First-principles data

formula, case, functional, remark, result
adsorbed Ta(NH3)Cl3 on ε-TaN(10-11) (N termination), -, RPBE//rev-vdW-DF2, the same calculation in rev-vdW-DF2 missed its lab check, "formation energy (against Ta(s), HCl(g), NH3(g) and H2(g)) -4.92 eV"
O-site F dopant in a-InGaZnO4 (270 K/ps quench), "mean across sites, E_F at CBM, reservoirs ½F2 and ½O2", HISS, "a learned potential made the glass; not checked against measurements; some of its traps are shallow in r2SCAN, and may ionise in a larger cell", formation energy (charge -1) 0.32 eV